Simulation summary

crystal; symmetry; theory; R at λ = 450 nm [%]; R at λ = 550 nm [%]; R at λ = 633 nm [%]; R at λ = 650 nm [%]
CaLaMg; I4mm, #107; r²SCAN; 54; 61; 67; 67
YPd14Sn; P4/mmm; r²SCAN; 56; 58; 63; 64
Fe5Co2; I4/mmm; r²SCAN; 51; 52; 55; 55
Ta5Mo4Pd; P4/mmm, #123; r²SCAN; 51; 56; 60; 60
CaPd2Ag10; Fmmm; r²SCAN; 55; 66; 75; 76
IrPd2Al8; C2/m, #12; r²SCAN; 53; 54; 58; 58
Ni5CuZn4; P4/mmm, #123; r²SCAN; 46; 59; 62; 62
TiNb5Sb2; P-4m2, #115; r²SCAN; 55; 57; 56; 57
SrIrSi; P213, #198; r²SCAN; 49; 50; 50; 48
PuAu2Si2; I4/mmm, #139; r²SCAN; 48; 49; 48; 49
ScRuIn3; Pm-3m, #221; r²SCAN; 46; 49; 50; 52
LaRh2Ga; Pmmn, #59; r²SCAN; 51; 56; 58; 57
Ir3Te4Se2; C2/m; r²SCAN; 50; 45; 46; 47
Y6Ge2AsS3; C2/m; r²SCAN; 32; 32; 35; 35
Y2Rh2Pd; P4/mbm; r²SCAN; 58; 57; 59; 59
Nb3CoAl3Si2; P-62m, #189; r²SCAN; 45; 57; 65; 64
MgPt2Au; P4/mmm, #123; r²SCAN; 62; 57; 61; 61
Au2Zn2Ga; Pmmn, #59; r²SCAN; 62; 70; 79; 80
BaPtGe; Pnma, #62; r²SCAN; 37; 43; 49; 49
CoNiSi4; R-3m, #166; r²SCAN; 43; 35; 30; 29
Rh3Zn2; P4/mmm, #123; r²SCAN; 59; 66; 63; 64
Rh2GeBi; Pmc21, #26; r²SCAN; 50; 53; 56; 56
La6CBi2N; Fm-3m; r2SCAN+rVV10; 31; 23; 36; 37
Ca3ZnGa2; P4/mmm; r²SCAN; 57; 55; 65; 67